## intermetallic AlCu (space group P6̄m2), constrained to the CoCu lattice
PBEsol results
mean nearest-neighbour distance: 2.467 angstrom
mean distance d_avg of the 12 nearest atoms from the Al site: 2.498 angstrom

## Sb₄S₃Se₃, two-dimensional crystal, both in-plane lattice constants changed by +2%
PBE results
mean nearest-neighbour distance: 2.595 angstrom
shortest center-to-vertex distance in the Sb coordination polyhedron: 2.508 angstrom

## Al3P2As (space group P3m1), +2.25% shear strain between [1-100] and [11-20]
LDA results
mean nearest-neighbour distance: 2.363 angstrom
shortest center-to-vertex distance in the P coordination polyhedron: 2.353 angstrom
longest P–X distance (X = first-shell neighbor): 2.379 angstrom

## tantalum titanium germanide TaTiGe₂ (space group Pmmn), constrained to the HfTiGe₂ lattice
PBEsol results
mean nearest-neighbour distance: 2.639 angstrom
mean distance d_avg of the 12 nearest atoms from the Ta site: 2.917 angstrom

## V6Cu2CO (space group P4/mmm), +3% biaxial strain in the (001) plane, other dimensions held
PBE results
mean nearest-neighbour distance: 2.154 angstrom
shortest center-to-vertex distance in the O coordination polyhedron: 1.958 angstrom
longest O–X distance (X = first-shell neighbor): 2.022 angstrom

## intermetallic FeCoPtNi (space group Pmm2), uniaxial ε_[010] = +1.6%, ε_⊥ = 0
PBEsol results
mean nearest-neighbour distance: 2.515 angstrom
shortest center-to-vertex distance in the Fe coordination polyhedron: 2.521 angstrom
longest Fe–X distance (X = first-shell neighbor): 2.611 angstrom

## tungsten sulfide WS₂, two-dimensional crystal, both in-plane lattice constants changed by +1.5%
r2SCAN results
mean nearest-neighbour distance: 2.420 angstrom
vertical distance between the top and bottom atoms: 3.087 angstrom
shortest center-to-vertex distance in the W coordination polyhedron: 2.420 angstrom
longest W–X distance (X = first-shell neighbor): 2.420 angstrom

## PbSi2 (space group C2/m), on the lattice of SnSi2
PBE results
mean nearest-neighbour distance: 2.423 angstrom
mean distance d_avg of the 4 nearest atoms from the Pb site: 2.709 angstrom

## tantalum niobium titanium nitride TaNbTiN₃ (space group Amm2), constrained to the TaNbVN₃ lattice
r2SCAN results
mean nearest-neighbour distance: 2.170 angstrom
mean distance d_avg of the 6 nearest atoms from the Ti site: 2.166 angstrom

## intermetallic Mn₃Ir (space group P6₃/mmc), uniaxial ε_[11̄00] = +4.5%, ε_⊥ = 0
PBE results
mean nearest-neighbour distance: 2.473 angstrom
shortest center-to-vertex distance in the Mn coordination polyhedron: 2.425 angstrom
longest Mn–X distance (X = first-shell neighbor): 2.889 angstrom

## zirconium vanadium nitride ZrVN₂ (space group P4/mmm), constrained to the ZrTiN₂ lattice
PBE results
mean nearest-neighbour distance: 2.218 angstrom
mean distance d_avg of the 6 nearest atoms from the V site: 2.225 angstrom

## Zr4O7Te (space group Pmm2), +2.4% uniaxial strain along [010], other dimensions held
PBEsol results
mean nearest-neighbour distance: 2.116 angstrom
shortest center-to-vertex distance in the O coordination polyhedron: 1.979 angstrom
longest O–X distance (X = first-shell neighbor): 2.241 angstrom

## titanium chromium nitride TiCr₃N₂ (space group Imm2), constrained to the TiMo₃N₂ lattice
r2SCAN results
remark: doubtful
mean nearest-neighbour distance: 1.913 angstrom
mean distance d_avg of the 3 nearest atoms from the Cr site: 2.053 angstrom

## intermetallic CuAl₂ (space group P3̄m1), constrained to the NiAl₂ lattice
PBEsol results
mean nearest-neighbour distance: 2.506 angstrom
mean distance d_avg of the 6 nearest atoms from the Cu site: 2.506 angstrom

## barium lead oxide Ba₃PbO (space group Pm3̄m), constrained to the Sr₃PbO lattice
PBEsol results
mean nearest-neighbour distance: 2.774 angstrom
mean distance d_avg of the 2 nearest atoms from the Ba site: 2.562 angstrom

## barium strontium titanium oxide BaSrTi₂O₆ (space group I4mm), uniaxial ε_[100] = +4.5%, ε_⊥ = 0
PBEsol results
mean nearest-neighbour distance: 2.100 angstrom
shortest center-to-vertex distance in the O coordination polyhedron: 1.858 angstrom
longest O–X distance (X = first-shell neighbor): 2.108 angstrom